At the GW (G₀W₀@HSE06) level, Au3P3H4 [C2/c] (start: HSE06) shows a theoretical bandgap of 3.8 eV. According to HSE06, tantalum oxide tribromide [P4$_{2}$/mnm] has a theoretical bandgap of 3.3 eV. At the r2SCAN level, LaPt2GeSi [P4/nmm] shows a magnetic moment per atom of 0.0 μB/atom. At the r²SCAN+rVV10 level, TiTcS$_{2}$Br$_{2}$ [P$\bar{1}$] shows a density of 4.71 g/cm³, an energy above the convex hull of competing phases of 90 meV per atom and a cohesion energy of 4.53 eV per atom. At the r²SCAN+rVV10 level, CsSiTe$_{3}$ [Cc] shows a density of 4.74 g/cm³, an energy above the convex hull of competing phases of -19 meV per atom and a cohesion energy of 3.20 eV per atom. Measurements on CsSiTe3 (monoclinic) find a density of 4.74 g/cm³ (calculated from X-ray cell). According to PBE, Ca$_{2}$Be$_{2}$SiN$_{4}$ [P2$_{1}$] (spin-restricted) has a theoretical bandgap of 2.3 eV. At the r2SCAN level, AgYF4 [I4/mcm] shows a ΔE$_{f}$ of -3.3 eV per atom. At the DD-r²SCANH with spin-orbit coupling level, Fr2NaLaCl6 [Fm-3m] shows an energy by which the lowest direct gap exceeds the band gap with the DD-r2SCANH functional of 0.00 eV.